## K<sub>4</sub>Ni<sub>3</sub>O<sub>6</sub> (P1, no. 1)
r²SCAN+U shifted to the HSE06 gap results
refractive index at 589 nm (at 33° from a): 1.77
refractive index at 589 nm (at 56° from b): 1.99
refractive index at 589 nm (at 12° from c): 2.79